Simulation summary

| compound | theory | remark | log10 of an upper bound on the high-pressure rate constant in s⁻¹ at 200 °C | log10 of an upper bound on the high-pressure rate constant in s⁻¹ at 300 °C | log10 of an upper bound on the high-pressure rate constant in s⁻¹ at 400 °C |
|---|---|---|---|---|---|
| gas-phase reaction BH2(NEtMe) → BH(NEtMe) + H | a collision-limit estimate on r2SCAN-D4//PBE0-D3(BJ) | not checked against measurements | -29.7 | -21.6 | -15.8 |